First-principles data

The neutral $\mathrm{Cu_{i}}$ defect in alpha-cristobalite silica (24-atom cell, O-rich) was studied in r2SCAN (remark: doubtful: it includes the strain energy of another functional's geometry), where its E$_{f}$ equals 4.13 eV.